PtIn2 (Fm-3m, #225) (+2.25% uniaxial strain along [110]) was studied in MACE-MPA-0 (machine-learned potential), where its energy relative to the unstrained structure equals 2.842 meV/atom and its σ_uniaxial (tensile > 0) equals 1.819 GPa.

Within HISS, chromium monogermanide (CrGe) (P213, #198) (+1.5% biaxial strain in the (001) plane, other dimensions held) (remark: doubtful) is found to have an energy relative to the unstrained structure of 2.899 meV/atom and an average of the two in-plane principal stresses (tension taken as positive) of 1.845 GPa.

Within AM05, Sr2CdO3 (Imm2, #44) (+2.4% biaxial strain in the (001) plane) is found to have an energy relative to the unstrained structure of 10.43 meV/atom and an average of the two in-plane principal stresses (tension taken as positive) of 4.257 GPa.

Within GGA-PBEsol, Cs2SeCl4Br2 (I4/mmm, #139) (+3% biaxial strain in the (001) plane) is found to have an energy relative to the unstrained structure of 2.989 meV/atom and an average of the two in-plane principal stresses (tension taken as positive) of 0.481 GPa.

YAlN2 (P3m1, #156) (-3% uniaxial strain along [1-100]) was studied in r²SCAN, where its energy relative to the unstrained structure equals 5.754 meV/atom and its σ_uniaxial (tensile > 0) equals -4.135 GPa.

SnB2TiO6 (R-3, #148) (+1.6% biaxial strain in the (11-20) plane, other dimensions held) was studied in MACE-MPA-0 (machine-learned potential), where its energy relative to the unstrained structure equals 4.536 meV/atom and its average of the two in-plane principal stresses (tension taken as positive) equals 3.803 GPa.

Ca6S5Se (C2/m, #12) (-2% uniaxial strain along [100]) was studied in DFT-LDA, where its energy relative to the unstrained structure equals 2.760 meV/atom and its σ_uniaxial (tensile > 0) equals -1.975 GPa.

Within GGA-PBEsol, MgCd3S4 (R3m) (-3% biaxial strain in the (10-10) plane) is found to have an energy relative to the unstrained structure of 10.95 meV/atom and an average of the two in-plane principal stresses (tension taken as positive) of -2.394 GPa.

MnRh2Al3 (P4/mmm, #123) (-1.5% biaxial strain in the (001) plane) was studied in SevenNet-0 (machine-learned potential), where its energy relative to the unstrained structure equals 2.101 meV/atom and its average of the two in-plane principal stresses (tension taken as positive) equals -1.463 GPa.

ferroelectric LiNbO3 (R3c) (-1% biaxial strain in the (0001) plane) was studied in GGA-PBEsol, where its energy relative to the unstrained structure equals 1.767 meV/atom and its average of the two in-plane principal stresses (tension taken as positive) equals -2.320 GPa.

Al2NP (R3m, #160) (-3.6% biaxial strain in the (0001) plane, other dimensions held) was studied in r2SCAN+D3(BJ), where its energy relative to the unstrained structure equals 36.48 meV/atom and its average of the two in-plane principal stresses (tension taken as positive) equals -11.22 GPa.

Within r²SCAN, SrLaPSe (R3m) (-0.8% biaxial strain in the (0001) plane) is found to have an energy relative to the unstrained structure of 1.292 meV/atom and an average of the two in-plane principal stresses (tension taken as positive) of -0.881 GPa.

Ga4P2AsSb (P3m1, #156) (-2% uniaxial strain along [1-100]) was studied in GFN1-xTB (tight binding), where its energy relative to the unstrained structure equals 2.436 meV/atom and its σ_uniaxial (tensile > 0) equals -1.659 GPa.

CsRbGeCl4 (I4mm, #107) (+2% uniaxial strain along [110]) was studied in TPSSh, where its energy relative to the unstrained structure equals 0.256 meV/atom and its σ_uniaxial (tensile > 0) equals 0.401 GPa.

Within MS-PBEl, InAlP2 (I-42d) (-3% biaxial strain in the (001) plane) is found to have an energy relative to the unstrained structure of 16.01 meV/atom and an average of the two in-plane principal stresses (tension taken as positive) of -3.733 GPa.

MgB2GeN4 (I-42m, #121) (-1.2% uniaxial strain along [100]) was studied in rev-vdW-DF2, where its energy relative to the unstrained structure equals 0.967 meV/atom and its σ_uniaxial (tensile > 0) equals -2.736 GPa.